Calculated properties

compound	symmetry	system	theory	remark	result
the gas-phase reaction MoH2Cp2 + C6H5OH → MoH(OC6H5)Cp2 + H2	-	second reactant: a molecular model of a phenolic hydroxyl; surface modeled: an oxidised carbon mask, or a resist	PBE0-D3(BJ)//ωB97X-D3(BJ)	not checked against measurements	activation enthalpy at 298 K relative to the separated reactants on the singlet surface 166.4 kJ/mol
OH on O-precovered Ir(111) (quarter monolayer, fcc hollows, 2×2 periodicity)	-	undissociated, 0.98 molecules/nm²	r2SCAN+rVV10	-	shortest O-Ir bond length between adsorbate and surface 1.95 angstrom; largest change in O-H bond length on adsorption -0.005 angstrom
ZnO (wurtzite), Mg content 33.3% of cation sites	-	(0001) layer biaxially strained by +1%, one Zn32Mg16O48 quasirandom cell, no configurational averaging	r2SCAN+rVV10	-	theoretical density 4.758 g cm⁻³; effective frequency of polar phonons polarized perpendicular to c 435 cm-1; effective frequency of polar phonons polarized along c 393 cm-1
wurtzite GaN	-	Au_{i}, spin-polarized, total moment 0 μB at charge state +1 and 1 μB at charge state 0, not the lowest-energy structure but a metastable one at charge state +1	HSE06	one vibration describes it poorly; such values missed their lab check	Huang–Rhys factor in charge state +1, starting from the geometry of charge state 0 53; accepting-mode phonon energy ħΩ for charge state +1, along the +1/0 configuration coordinate 14 meV; accepting-mode phonon energy ħΩ for charge state 0, along the +1/0 configuration coordinate 21 meV; spectral width of the emission at T = 0 K (h⁺ capture, initial q = 0) 0.34 eV
Zn single atom on pristine 1H-phase WSe2 monolayer, free-standing	-	-	rev-vdW-DF2 on r2SCAN+rVV10 geometries	the same calculation in r2SCAN+rVV10 missed its lab check	adsorption energy at the most stable site, relative to the isolated atom (positive = bound) 0.14 eV; transition-state energy relative to the isolated atom, for passage through the sheet 4.28 eV
Rh(C2H4)F5(a) → RhF5(a) + C2H4(a) on the rhodium (111) surface	-	-	harmonic transition-state theory on optB88-vdW//rev-vdW-DF2	the same calculation in rev-vdW-DF2 missed its lab check on barriers	log10(kf/s⁻¹) at 200 °C 0.1; log10(kf/s⁻¹) at 300 °C 2.6; log10(kf/s⁻¹) at 400 °C 4.4; log10 of the reverse rate constant in s⁻¹ at 300 °C, per site at unit coverages -1.2
ZrSiO4	I41/amd	N on O's site, charge 0, spin 1/2, about Cs symmetry, nucleus: Si with 3 O at 1.62 Å and 1 N at 1.71 Å, 1.71 Å from the atom with the most spin	r2SCAN on HSE06 geometries	-	integrated spin magnetization in the atom's Voronoi volume 0.010 electrons
zinc blende AlSb	-	Mg_{i}, dopant-favourable growth limit, μ_Mg − μ_Mg(elemental) = -0.5 eV	r2SCAN+rVV10 with HSE06 band edges	a lower state may be missing; not checked against measurements	E_f(q = +2, EF = E_VBM) 0.10 eV; E_f(q = +1, EF = E_VBM) 1.13 eV; formation energy with the Fermi level at midgap 1.85 eV
the aqueous cleavage of the Si-Si bond of SiH3-SiH3 (a cluster model of silicon) by H2F3⁻	-	3 further explicit waters, etchant at 1 mol/L, associative path	r2SCAN-D4/SMD//B3LYP-D4	this method missed its lab check	Gibbs free energy of the reactant complex relative to the separated reactants at 25 °C 27.4 kJ/mol; Gibbs activation energy ΔG‡ of TS1 measured from the separate reactants (2 H transfers with formation of the Si-F bond, 25 °C) 75.6 kJ/mol; relative Gibbs energy of the intermediate adduct (25 °C, separated reactants taken as zero) 59.6 kJ/mol; Gibbs free energy change from the separate reactants to transition state 2 (Si–Si bond rupture with 2 H transfers) at 25 °C 86.3 kJ/mol; G_rel of the product complex (25 °C, reference: infinitely separated reactants) -59.1 kJ/mol
Y3Ge5	Fdd2	r2SCAN-optimized geometry with lattice parameters a < c < b	r2SCAN + spin-orbit coupling	-	Sharvin conductance per unit area through the (111) plane 0.220 ×10¹⁵ S/m²
amorphous HfSiO4 with one added Mo atom	-	defect charge +2, energetically preferred site of each cell, arithmetic mean over cells	r2SCAN	this method missed its lab check; a learned potential made the glass	distance between Mo and the closest atom 2.12 angstrom
AlHf	Cmcm	Al-rich by 0.2 at.%	RPBE + dilute-defect thermodynamics	the same calculation in r2SCAN missed its lab check on diffusion in compounds	effective diffusion activation energy along [100] at 300 °C, Al vacancy mechanism, sum of formation and migration energies 4.19 eV; effective diffusion activation energy along [100] at 300 °C, Hf vacancy mechanism, sum of formation and migration energies 3.73 eV; effective activation energy for diffusion along a via the Hf antisite-vacancy pair at 300 °C (formation + migration) 6.02 eV; apparent activation energy of a-axis diffusion by the Al interstitial mechanism at 300 °C, including defect formation and migration 2.70 eV; apparent activation energy of a-axis diffusion by the Hf interstitial mechanism at 300 °C, including defect formation and migration 5.78 eV